DFT (PBEsol) predicts that Au2Cu(001) in I4/mmm (11.4 Å thin film) (remark: doubtful) has an average DOS within approximately ±0.2 eV of the Fermi level of 0.264 states/eV per atom.
DFT (PBEsol) gives the (101) surface of Rh4CoAl5 in P4/mmm (11.6 Å film) a maximum site-projected spin moment of 0.000 Bohr magnetons.
DFT (PBEsol) gives MgZnSe2 in Pmn2_1 a cell volume per atom of 24.2 Å³/atom.
r2SCAN meta-GGA predicts that a neutral Zn vacancy (site 2 of 4) in Mg3Zn4S7 in Cm (42-atom cell) has a mean outward displacement of first-shell atoms from the defect site of 0.020 angstrom and a maximum change in position of a host atom of 0.102 angstrom.
PET-OMat-S (machine-learned potential) predicts that Pt3Bi4Te2 in P31m (remark: without LO-TO splitting) has an ω_max(Γ) of 142 cm-1.
MEAM (force field) gives Mn2Fe5Co in R3m a shear modulus (VRH average) of 46.26 GPa, an E_VRH of 127.2 GPa, a single-crystal elastic constant C11 of 253.4 GPa, a single-crystal elastic constant C12 of 133.8 GPa, a single-crystal elastic constant C13 of 116.6 GPa and a single-crystal elastic constant C33 of 275.9 GPa.
r2SCAN meta-GGA predicts that a neutral Si-on-Co antisite defect (Si_{Co}) in FeCoHfSi2 in I-4m2 (25-atom supercell, referenced to the pure elements) has an energy of formation of 1.84 eV.
HSE06 hybrid DFT predicts that a neutral Pd vacancy (V_{Pd}) (site 3 of 4) in MgTi2Pd9 in P4/mmm (48-atom supercell, referenced to the pure elements) (remark: doubtful: it includes the strain energy of another functional's geometry) has an energy of formation of 1.97 eV.